Computed values

Ta$_5$IrSi$_2$ (I4/mcm) / r2SCAN / bulk modulus K: 240 GPa
CaLaSiI$_3$ (P3m1) / r2SCAN / density: 4.44 g/cc / energy above the convex hull of competing phases: 16 meV atom⁻¹ / E$_{coh}$: 3.96 eV/atom / density of states at the Fermi energy: 0.14 per eV per atom
In$_2$VTe$_4$ (P-3m1) / r2SCAN+rVV10 / volume per atom: 33.0 A^3/atom
GeSiAs2 (R3m) / r2SCAN+rVV10 / m$_h$* along the heaviest direction: 0.83 mₑ / energy separation between the highest and second-highest valence bands at the VBM k-point: 0.97 eV / minimum energy spacing between the highest and second-highest valence bands near the band edge: 0.88 eV / absolute VBM offset between spin channels: 0.00 eV
BeSi$_7$B$_{55}$As$_7$ (10-1) surface (P1) / r2SCAN+rVV10 (remark: may be polar) / surface energy σ: 2.83 J/m²
MgNiP$_2$O$_7$ (C2) / HSE06, on the structure from r2SCAN+U / ion-clamped dielectric constant: 2.85
VNiB (Pnma) / r2SCAN, with independent particles / Im(ñ) of the film at 365 nm: 2.87 / thin-film refractive index (n) at λ = 365 nm: 2.53
ZnPt$_2$O$_5$ (Pmn2$_1$), temperature: 300 / HSE06 / largest eigenvalue of the κ$_l$ tensor at 300 K (HSE06 + BTE): 57.03 W/(m K) / HSE06-BTE average κ$_{lat}$ at 300 K with no isotope scattering: 30.75 W/(m K) / 4-phonon scattering normalised by total scattering for heat-transporting modes at 300 K (phonon Boltzmann equation, HSE06 hybrid DFT): 5.6 % / cutoff MFP giving half of the total lattice thermal conductivity at 300 K by the BTE with the HSE06 hybrid functional: 117.2 nm / κ$_L$ along a at 300 K (HSE06, BTE): 57.03 W/(m K) / BTE-calculated LTC along the b axis at 300 K using HSE06: 12.25 W/(m K)
Si3Te2O12 (R-3) / r2SCAN / net magnetic moment μ: 0.00 μB/atom
TlGaAlI$_3$ (10-1) surface (P2$_1$/m) / r2SCAN+rVV10 / surface energy σ: 0.21 J/m²
NiSiSe (Pca2$_1$) / r2SCAN / high-frequency dielectric constant ε$_∞$ (r2SCAN): 23.85
Li2Ni5TiO8 (Immm), (010) surface / r2SCAN / surface energy σ: 1.79 J/m²